First-principles data

With rev-vdW-DF2, we obtain for W substituting for one Ru atom at a depth of 0.3 Å in Ru(101̄1) a height of W above the clean surface's top atoms of -0.27 Å, a displacement of W from the lattice site of 0.04 Å, a distance from W to the nearest Ru of 2.63 Å, a Bader charge of W of 0.68 e and a largest displacement of a host atom of 0.03 Å.